At the HSE06 + a hydrogenic model with r2SCAN's band mass level, B on Zn's site in ZnInGaO4 (R3m) (remark: the host's gap may be too narrow; this method missed its lab check) shows a trap level Et − Ev (+1/0) of 3.01 eV and a trap depth Ec − Et (+1/0) of 0.03 eV.

At the PBEsol + Boltzmann transport with a constant relaxation time level, BCaNi₄ (P6/mmm, #191) (r2SCAN structure) (remark: the same calculation in r2SCAN missed its lab check on Hall coefficients for a constant mean free path) shows a 295 K ordinary Hall coeff. (low field, B along a, − for electrons, + for holes) of -3.23 ×10⁻¹⁰ m³/C, a low-field ordinary Hall coeff. (295 K, B ∥ c, n-type negative) of 1.03 ×10⁻¹⁰ m³/C and an ordinary Hall coefficient R0 in the weak-field limit at 295 K, averaged over directions (negative for electron-like carriers) of -1.81 ×10⁻¹⁰ m³/C.

At the PBE0-D3(BJ)/SMD//B3LYP-D4 with 12 explicit outer waters level, the aqueous half-reaction [Au(C2O4)(OH)(H2O)] + 2 e⁻ ⇌ [Au(C2O4)(OH)]²⁻ + H2O (ligand, in any protonation state: oxalate) (remark: the method's mean absolute error on like measurements is 0.19 V) shows a standard reduction potential on the SHE scale of 0.91 V.

At the r2SCAN+rVV10 level, the reaction Ru(EtCp)2 → C14H17Ru* + H* (by C-H scission; Ru(EtCp)2 = bis(ethylcyclopentadienyl)ruthenium) at a full inhibitor layer of benzotriazole (bound by benzotriazole → C6H4N3* + ½ H2; 4.7 per nm²), less one molecule per cell, on bare Cu(111) (1.48 nm² cell) (remark: not checked against measurements; the inhibitors move aside, over an unknown barrier) shows an apparent activation energy relative to the separated reactants of 2.02 eV, an activation energy Ea referenced to the adsorbed state of 2.70 eV, a change in transition-state energy on inhibition, inhibited minus uninhibited, most favourable site on each surface of 2.06 eV and an adsorbed-product state energy with respect to the isolated reactants of 1.46 eV.

According to harmonic transition-state theory on RPBE//rev-vdW-DF2, the reaction CH3C(CH3)CH3* → CH3C(CH2)CH3* + H* on N/Ti-terminated TiN(100) (remark: a much lower path may exist) has a log10(k1/s⁻¹), forward step, T = 200 °C of 3.6, a log10(k1/s⁻¹), forward step, T = 300 °C of 5.5, a log10(k1/s⁻¹), forward step, T = 400 °C of 6.9 and a base-10 logarithm of the per-site reverse rate constant in s⁻¹ at 300 °C and unit coverages of 8.6.

At the HSE06 + transition-state theory with a kT/h prefactor level, a Si dangling bond (backed by three Si, a centre of the Pb family) near the interface of SiO2 on Si(001) (model 2) (1.2 Å into the Si from interface 2, total charge 0, reaction: Si-H + HF → Si-F + H2) (remark: one path at one site in one model; more than one step, with one saddle converged; not checked against measurements) shows a log10(k_forward [s⁻¹]), ZPE included, at 125 °C of -6.6 and a log10(k_forward [s⁻¹]), ZPE included, at 400 °C of 1.6.

According to HSE06-D3(BJ)//r2SCAN+rVV10 with a CCSD(T) cluster correction, the reaction NH3(g) → NH2* + H* (dissociative adsorption) at two bonded surface atoms (bare Ge and bare Ge) on otherwise H-covered Ge(110) (1.36 nm² cell) (remark: not checked against measurements) has an adsorption energy before reaction (negative if bound) of -1.20 eV and an E(product) − E(separated reactants) of -1.24 eV.

At the r2SCAN+rVV10 level, the reaction C-H* + RuO4 → C-(RuO4·H)* on amorphous SiO2 with 4.1 Si-CH3 per nm² (1.45 nm² cell) (remark: one patch of a glass that a learned potential made; the slab may have a lower form) shows a H–O separation at the saddle point for the bond that forms of 1.13 Å, an O–C separation at the saddle point for the bond that forms of 2.19 Å, a dTS(C–H) of the bond cleaved in the reaction of 1.45 Å, a lower limit on the imaginary-mode wavenumber at the TS of 492 1/cm and a ΔZPE‡ relative to the separated reactants of -0.08 eV.

At the r2SCAN on r2SCAN+rVV10 geometries level, a surface Ru atom (bonded to 8 Ru; level with the surface's top heavy atom; one of 8 alike) of pristine Ru(10-10) shows a ground-state q_Bader(Ru) of -0.05 e and a Bader charge of Ru with the core hole (hole charge included) of -0.31 e.

At the rev-vdW-DF2//r2SCAN+rVV10 level, the etch step *Sr + *OH + HF(g) + NH3(g) → *Sr-F + H2O(g) + NH3(g) (HF turning OH into H2O, with NH3 as the proton's relay, with its F going to Sr) on hydroxylated tetragonal SrTiO3(001), SrO-ended, with 3.3 OH that bridge two Sr and 3.3 lattice OH per nm² (1.21 nm² cell) (remark: not checked against measurements; a barrierless path may exist; a higher saddle may lie on the way; the saddle covers only a later part of the step; the saddle covers only part of the step; the saddle may be that of another motion; the surface is metastable, as it has a lower form) shows a reverse barrier from the adsorbed products of 0.37 eV.

At the r2SCAN+rVV10 level, a neutral Mg atom on Ga's site in H-covered GaN(0001) (H on three top atoms in four, 1.05 nm² cell) (remark: this method missed its lab check; the polar slab has an unscreened field) shows a segregation energy from the fifth atomic layer to the top atomic layer (a threefold site) (negative if favourable) of -0.33 eV and a third-atomic-layer segregation energy referenced to the fifth atomic layer (negative if exothermic) of 0.05 eV.

At the ωB97M-V/SMD//B3LYP-D4 level, the first transition state in the aqueous cleavage of the P-O bond of PO(OH)2-OSi(OH)3 (a cluster model of phosphosilicate glass) by HF (3 further explicit waters, etchant at 1 mol/L, associative path; at this point: P-F forms and H transfer) shows a Wiberg bond order between the central P and the leaving O of 0.79, an IAO-derived charge of the phosphorus center of 2.28 e, a net atomic charge of the leaving O from IAO population analysis of -0.96 e and a WBI of the forming P–F bond of 0.27.